Sb1 Sc1 Se2 Te1 (space group R3m) by PBE+D3(BJ) -> frequency of the lowest Γ-point optical mode (negative values denote imaginary frequencies) 51.83 cm^-1
InGaNAs (space group R3m) by PET-OMat-S (machine-learned potential) -> frequency of the lowest Γ-point optical mode (negative values denote imaginary frequencies) 73.35 cm^-1
hcp Cu by revPBE -> frequency of the lowest Γ-point optical mode (negative values denote imaginary frequencies) 105.0 cm^-1
Al2 Ce1 La1 Sn2 (space group P-6m2) by PET-OMat-S (machine-learned potential) -> frequency of the lowest Γ-point optical mode (negative values denote imaginary frequencies) -33.69 cm^-1
wurtzite SiGe (space group P63mc), -3.6% uniaxial strain along [0001] by Tersoff (force field) -> frequency of the lowest Γ-point optical mode (negative values denote imaginary frequencies) 117.1 cm^-1
NiAs-type AuSn, -3% biaxial strain in the (11-20) plane by PET-MAD-S 1.6 (machine-learned potential) -> frequency of the lowest Γ-point optical mode (negative values denote imaginary frequencies) 43.51 cm^-1
HfB2 (space group P6/mmm), on the lattice of TaB2 by MACE-MPA-0 (machine-learned potential) -> frequency of the lowest Γ-point optical mode (negative values denote imaginary frequencies) 442.4 cm^-1
S1 Se2 (space group C2) by PBE+D3(BJ) -> frequency of the lowest Γ-point optical mode (negative values denote imaginary frequencies) 125.8 cm^-1
dhcp Pd (space group P6<sub>3</sub>/mmc), +2% biaxial strain in the (0001) plane by PET-OMat-S (machine-learned potential) -> frequency of the lowest Γ-point optical mode (negative values denote imaginary frequencies) 57.56 cm^-1
KLaCr2O6 (space group P4/mmm), at 4 GPa by PET-OMat-S (machine-learned potential) -> frequency of the lowest Γ-point optical mode (negative values denote imaginary frequencies) 111.5 cm^-1
Cs1 F6 Sb1 (space group R-3) by PBE -> frequency of the lowest Γ-point optical mode (negative values denote imaginary frequencies) 55.29 cm^-1
Ga1 S2 Tl1, two-dimensional crystal, on the lattice of TlGaSe2 by PBEsol -> frequency of the lowest Γ-point optical mode (negative values denote imaginary frequencies) 45.57 cm^-1
Si4 Ti3 W1 (space group Pm) by PET-OMAD-S (machine-learned potential) -> frequency of the lowest Γ-point optical mode (negative values denote imaginary frequencies) 139.8 cm^-1
N2 Si1 Zn1 (space group R3m) by PET-OMat-S+D3(BJ) (machine-learned potential) -> frequency of the lowest Γ-point optical mode (negative values denote imaginary frequencies) 171.6 cm^-1
Ga1 In2 O6 Sc1 (space group R3), -1.2% biaxial strain in the (0001) plane by SevenNet-l3i5 (machine-learned potential) -> frequency of the lowest Γ-point optical mode (negative values denote imaginary frequencies) 130.9 cm^-1
Cr1 O4 Sr1 (space group I4<sub>1</sub>/amd) by PBEsol -> frequency of the lowest Γ-point optical mode (negative values denote imaginary frequencies) 62.38 cm^-1, mean electronic dielectric constant ε<sub>∞</sub> 3.396, direction-averaged n(0) 1.843, optical anisotropy Δn (n<sub>e</sub> − n<sub>o</sub>) 0.126; vs experiment: Cr1 O4 Sr1 (P21/c): refractive index 2.01